Simulation summary

Within DFT (r2SCAN), a C interstitial defect (Cᵢ) in CrB-type scandium monosilicide (Cmcm) is found to have an interstitial carbon binding energy of -1.12 eV, a volume change on inserting one C atom of 4.9 Å3 and a change in total magnetic moment of the cell on adding one C atom of 0.00 μB.

Sn₂TaNb(PO₄)₆ (R3) was studied in r2SCANh, where its calculated band-gap energy equals 4.8 eV.

Within DFT (r2SCAN), the (211) surface of spinel tricobalt tetraselenide is found to have a γ_surf of 0.8 J/m2.

Within DFT (r2SCAN), Pt₄Cu₃Sn (I4/mmm) is found to have a shear modulus G of 65 GPa and a Young's modulus E of 176 GPa.

Experimentally, BaIn2Sb4 (Pnma) has a density of 6.327 g/cm³ (orthorhombic, calculated from lattice parameters). BaIn₂Sb₄ (Pnma) was studied in r2SCAN+rVV10, where its crystallographic density Dx equals 6.20 g/cm³, its energy above the convex hull of competing phases equals 3 meV atom⁻¹ and its cohesive energy equals 3.15 eV per atom.

TaNi5 (Cmmm) was studied in RPA on RPBE's orbitals, for r2SCAN's lowest face, where its RPA surface energy equals 2.46 J/m2.

Within DFT (r2SCAN), Ti₂VC₂ (R3̄m) (remark: the magnetic order is undecided) is found to have a maximum magnetic moment on an individual atom of 0.15 μB, a saturation magnetization of 0.14 T, a magnitude of the spin polarization at the Fermi level of 17 % and an energy change from FM to the most stable non-FM ordering of 3 meV per magnetic atom.

Within NEVPT2, Mg2GeO4 (Pnma) is found to have a d–d excitation energy to the ³T_2(F) state of nickel(II) of 1.077 eV, a ³T1(F) crystal-field transition energy of divalent nickel of 1.83 eV and a Ni²⁺ ³A_2 → ³T_1(P) transition energy of 3.41 eV.